Computed values

Ca1 Mg3 Ni1 [Cmmm, no. 65]
functional: r2SCAN
spectral width of the hyperbolic regime: 0.00 eV
mean imaginary part of the interband dielectric function from 800 to 2500 nm: 32

Ca2PuTe3 [Immm]
functional: r2SCAN+rVV10
formation energy: -1.74 eV/atom

Ir1 La4 Sn1 [P21/m, no. 11]
functional: r2SCAN
calculated E_gap with SO coupling: 0.00 eV

Au1 Cu4 Y1 [F-43m, no. 216]
functional: r2SCAN
Y 4d electron count per atom (filled states): 2.5
DOS-weighted average of E − E_F over occupied Y 4d states: -2.86 eV
Cu 3d electron count per atom (filled states): 9.8
DOS-weighted average of E − E_F over occupied Cu 3d states: -3.03 eV
Au 5d electron count per atom (filled states): 9.6
DOS-weighted average of E − E_F over occupied Au 5d states: -4.83 eV

La8NiAu2 [C2/m]
functional: r2SCAN
C44: 22.4 GPa
C55: 13.1 GPa
C66: 19.2 GPa
C15: 2.2 GPa
C25: 1.1 GPa
C35: -6.9 GPa

Sb2 Se6 Sn3 [P-3, no. 147]
functional: r2SCAN+rVV10
first-neighbor distance r(Sb–Se): 2.63 Å
first-neighbor distance r(Sn–Se): 2.94 Å

CoRh12Pt3 [P4/mmm]
functional: r2SCAN
size of the spin moment per cobalt atom with spin-orbit interaction included: 2.30 μ_B

La3Ni4Ga7 [C2/m]
functional: r2SCAN
spectral width of the hyperbolic regime: 0.00 eV
mean imaginary part of the interband dielectric function from 800 to 2500 nm: 47